DFT results

crystal & space group & system & theory & result & experimental value \\
\hline
ZnPd$_6$Nb & P4/mmm & - & r²SCAN & DOS within ~0.2 eV of E$_F$ 0.397 states/eV per atom & - \\
HfNi5 & Cmmm & - & vdW-DF-cx & DOS within ~0.2 eV of E$_F$ 1.010 states/eV per atom & - \\
face-centered cubic Pt & - & under uniaxial strain of +1% in the [001] direction & r²SCAN & DOS within ~0.2 eV of E$_F$ 1.749 states/eV per atom; average v$_F$ 4.360 10⁵ m/s; polarization-averaged intraband plasma energy 8.890 eV; free-carrier plasma energy in the ab plane 8.879 eV; unscreened plasma frequency along c 8.914 eV; direction-averaged ρλ 3.582 10⁻¹⁶ Ω m² & unstrained Pt (Fm-3m): plasma energy = 6.6 eV (300 K, infrared Drude fit), plasma energy = 5.1 eV \\
Cu$_5$Ir & R32 & - & HSE & DOS within ~0.2 eV of E$_F$ 0.296 states/eV per atom & - \\